First-principles data

Sc5Ag4Al [P4/mmm] by DFT-LDA => bulk modulus K 98 GPa
Ru2CuAl [P4/mmm, tetragonal] by r2SCAN meta-GGA => bulk modulus K 232 GPa